DFT results

Formula, System, Functional, Remark, Result
splitting of CHCHCH* into co-products C₂H₂* and CH* on the (100) face of iridium, -, harmonic transition-state theory on r2SCAN+rVV10//rev-vdW-DF2, the same calculation in rev-vdW-DF2 missed its lab check on barriers, "log10 of the forward rate coefficient in s⁻¹ at 200 °C 3.6; log10 of the forward rate coefficient in s⁻¹ at 300 °C 5.2; log10 of the forward rate coefficient in s⁻¹ at 400 °C 6.4; log10(k_rev/s⁻¹) at 300 °C, per site at unit coverages -1.8"
amorphous InGaZnO_x (In/Ga/Zn molar ratio 2/3/1), "Ga atom (bonded to 4 O; 2.31 Å from the defect) at an O vacancy with one H 5.5 Å away (charge +1; as H on metal; the missing O was bonded to 1 In and 2 Ga; the metals nearest to the vacant site are Ga at 1.8 Å, Ga at 2.1 Å, In at 2.3 Å, Ga at 2.8 Å and Ga at 3.3 Å)", HSE06 on r2SCAN geometries, such values missed their lab check; a learned potential made the glass, gallium-71 quadrupolar coupling C_Q 14.0 MHz
α-cristobalite SiO2(101) with 4.9 single silanols per nm², "reaction O-Mn(C5H5)* + H2O + H2O → O-Mn(OH)* + CpH + H2O (co-reactant's ligand exchange; following O-H* + MnCp2 → O-Mn(C5H5)* + CpH; the grafted Mn is bonded to one O and one OH of the surface), 1.63 nm² cell", r2SCAN+rVV10, a second program differs on some of this step's energies; the reference surface isn't in its lowest form; the reference surface relaxed to a lower form, "zero-point correction to ΔE_rxn, from the separated reactants to the separated products 0.03 eV"
"InGaZnO₄ (amorphous, OH coverage 6.9 nm⁻²)", "reaction O-H* + O-TiCl3* → (O)2TiCl2* + HCl (later ligand exchange; following O-H* + TiCl4 → O-TiCl3* + HCl; the grafted Ti is bonded to one O and one OH of the surface), 1.16 nm² supercell", r2SCAN+rVV10, one patch of a glass that a learned potential made; so low a frequency is only rough, lower bound on the magnitude of the unstable-mode frequency at the transition state 67 cm⁻¹
the gas-phase oxidative addition Pt(CH3)2(CO)2 + N2H4 → Pt(CH3)2(NH2)2(CO)2, -, PW6B95-D3(BJ)//ωB97X-D3(BJ), the same calculation in ωB97M-V missed its lab check on transition metals' reaction enthalpies, enthalpy of reaction at 298 K 65.9 kJ/mol
"breaking of the Ga-Sb bond in a cluster model of GaSb, GaCl₂(H₂O)-SbH₂, on reaction with HF in the aqueous phase", "pathway with the entering group first bound to the metal, at 1 M etchant with 3 more explicit waters", ωB97M-V/C-PCM//B3LYP-D4, this method missed its lab check; includes the metal's uptake of water; the metal may hold too few waters, "G_rel of intermediate 2 after coordination of a new non-water ligand to the metal and before bond cleavage (25 °C, reference: separated reactants) 20.4 kJ/mol"
4H-silicon carbide, "Si_C–B_C complex, global-minimum configuration found for each charge state", HSE06 hybrid DFT, not checked against measurements, "formation enthalpy change ΔHf of the defect (q = -1, EF = E_VBM) at -1.5% hydrostatic volumetric strain 454 meV; formation enthalpy change ΔHf of the defect (q = -1, EF = E_VBM) at +1.5% hydrostatic volumetric strain -445 meV; strain-induced shift in formation energy under -2% in-plane biaxial strain on (001), q = -1, EF = E_VBM 996 meV; strain-induced shift in formation energy under +2% in-plane biaxial strain on (001), q = -1, EF = E_VBM -1132 meV; change in defect formation energy at -1% strain under uniaxial stress along [100] for charge state -1, most favorable orientation, Fermi level at the VBM 133 meV; change in defect formation energy at +1% strain under uniaxial stress along [100] for charge state -1, most favorable orientation, Fermi level at the VBM -251 meV"
"MoBr₄ adsorbed on (112)-oriented, Si-terminated tetragonal MoSi₂ after prior adsorption of 5.6 I atoms/nm²", surface cell area 1.24 nm², optB88-vdW//rev-vdW-DF2, "the same calculation in rev-vdW-DF2 missed its lab check on clean surfaces; the surface itself rearranges; the layer rearranges into a higher form than its reference, and a lower one may exist; the search may have missed a lower arrangement of the layer", "surface binding energy of the adsorbate, Eb (negative if bound) -0.15 eV"
"H atom transfer from adsorbed CH₃CH(CH₃)NCCH₃ to the Al-terminated NiAl(100) surface, leaving CH₃C(CH₃)NCCH₃*", -, harmonic transition-state theory on r2SCAN+rVV10//rev-vdW-DF2, the same calculation in rev-vdW-DF2 missed its lab check on barriers, "log10 of the forward rate coefficient in s⁻¹ at 200 °C 4.1; log10 of the forward rate coefficient in s⁻¹ at 300 °C 5.6; log10 of the forward rate coefficient in s⁻¹ at 400 °C 6.7; log10(k_rev/s⁻¹) at 300 °C, per site at unit coverages 8.1"
"hydroxylated monoclinic ZrO₂(001), with 7.5 bridging OH per nm²", "reaction O-AlMe(OiPr)* + H2O → O-Al(OH)(OiPr)* + CH4 (co-reactant's ligand exchange; following O-H* + AlMe2(OiPr) → O-AlMe(OiPr)* + CH4; the grafted Al is bonded to two O and one OH of the surface), 1.07 nm² supercell", transition-state theory on HSE06-D3(BJ)//r2SCAN+rVV10, r2SCAN+rVV10 missed its lab check on barriers, base-10 logarithm of the forward reaction rate constant (s⁻¹) from the adsorbed complex at 400 °C 6.0
hydroxylated α-Al₂O₃(0001) surface with 15.3 bridging OH groups per nm², "C atom (in a molecule with no bond to the surface; bonded to O and 2 C; one of 6 alike) of intact adsorbed Ir(acac)3, adsorbed at an areal density of 0.73/nm²", r2SCAN ΔSCF on r2SCAN+rVV10 geometries, "its lab check passed, but had no case like this", "C 1s BE (vs. E_vac of the adsorbate-free surface, one-point calibration to experiment) 291.06 eV"
"Si-H bond cleavage in SiH₂(CH₃)-H, a cluster model of H-rich SiC or SiCO, by aqueous OH⁻", "associative attack at 1 molar etchant, with 3 more water molecules included explicitly", ωB97M-V/SMD//B3LYP-D4, this method missed its lab check, ΔEel(separated reactants → product complex) -96.5 kJ/mol
intermediate in the gas-phase formation of NbBr₄Cl and BBrCl₂ from NbBr₅ and BCl₃ via ligand exchange, "on the singlet surface, new bonds made with the old ones still present", r2SCAN-D4//ωB97X-D3(BJ), not checked against measurements, "H(298 K) − ΣH(free reactants, 298 K) 11.9 kJ/mol"
wurtzite Zn₀.₆₇Mg₀.₃₃O alloyed with Be at 4.17% of the cation sites, "fully relaxed Zn₃₀Mg₁₆Be₂O₄₈ supercell, one special quasi-random structure", r2SCAN+rVV10, -, average Born effective charge of Zn perpendicular to the c axis 2.00 e; mean transverse (Born) effective charge Z*T of Zn for displacement and polarization along c 2.05 e; average Born effective charge of Mg perpendicular to the c axis 1.89 e; mean transverse (Born) effective charge Z*T of Mg for displacement and polarization along c 1.97 e; average Born effective charge of Be perpendicular to the c axis 1.94 e; mean transverse (Born) effective charge Z*T of Be for displacement and polarization along c 1.96 e
glassy Ta₃N₅, "reaction Ta-N + NH3 → Ta-NH2 + H-N of one molecule with one Ta-N bond, one typical reaction site, bond length 2.06 Å, first shell of the attacked Ta: 5 N, of the leaving N: 4 Ta at 100°, 112° and 134° to the bond", PBE0-D3(BJ) on r2SCAN+rVV10 geometries, not checked against measurements; a learned potential made the glass; other bonds change too; the search is unsure in glasses with a metal, relative energy ΔE of the reactant complex (free gas + empty glass = 0) 0.53 eV
AlN (aluminum nitride), "Y_Al–Ti_Al complex, charge +1, atom: Ti with 4 N at 1.88 to 1.96 Å, part of the defect", r2SCAN meta-GGA, -, ground-state Bader charge of Ti 1.98 e